First-principles data

Formula	Space group	Theory	Result	measured
La<sub>2</sub>NiPt	No. 38	r²SCAN	B<sub>0</sub> 74 GPa	-
calcium manganite	No. 221	r²SCAN+rVV10	cell volume per atom 10.2 Å³/atom	-
RbScTiO<sub>4</sub>	No. 2	r²SCAN+rVV10	cell volume per atom 15.3 Å³/atom	-
V<sub>2</sub>(BO<sub>3</sub>)(CO<sub>3</sub>)	No. 13	r²SCAN	calculated density 3.95 g/cm^3; cohesive energy per atom 6.26 eV per atom; density of states at the Fermi energy 0.12 per eV per atom	-
Li3Cu3V2O8	C2/c	DD-r²SCANH with spin-orbit coupling	smallest vertical gap relative to the band gap E<sub>g</sub>, both from DD-r2SCANH 0.06 eV	-
Ag3Bi3Sn2Se8	C2/m	r²SCAN+rVV10	formation energy per atom -0.34 eV per atom	-
BaAg2PbS4	I222	HSE	calculated minimum direct band gap 1.04 eV; calculated density 5.43 g/cm^3; energy relative to competing phases 66 meV/atom	-
RbNaCdSe<sub>2</sub>	No. 62	HSE	calculated band-gap energy 2.26 eV	-
LiCo2O4	C2/c	r²SCAN+U	degree of spin polarisation of a current flowing in the best direction 0.0 %; maximum altermagnetic spin splitting 0.00 eV; mean altermagnetic band splitting 0.000 eV; energy of the lowest non-altermagnetic order relative to the lowest altermagnetic order -3.2 meV per magnetic atom	-
beta-silver cadmium iodide	No. 121	HSEsol	net spin moment 0.00 μB/atom	-
T′-neodymium cuprate	-	r²SCAN+rVV10	calculated density 7.30 g/cm^3; energy relative to competing phases -19 meV/atom	density = 7.3 g/cm³ (tetragonal)
molybdenum(VI) oxide-II	No. 11	r²SCANh	calculated band-gap energy 3.24 eV	MoO3 (Pnma): band gap = 2.9 eV (direct)